LDA run on Li2ZnGeS2Se2 (C2) finished: volume = 20.2 Å^3/atom
optB88-vdW run on K3NbO4 (I4/mmm) finished: lowest Γ-point phonon frequency excluding acoustic modes (imaginary reported as negative) = -499.4 cm-1
r²SCAN run on Si7C (P-4m2), -2.4% biaxial strain in the (110) plane, other dimensions held finished: mean nearest-neighbour (NN) spacing = 2.181 Å, minimum first-shell coordination distance d_min of Si = 2.037 Å, distance from silicon to the furthest atom in its first coordination sphere = 2.274 Å
r2SCAN0+SOC run on HgMgS4Zn2 (R3m) finished: theoretical E_gap = 2.91 eV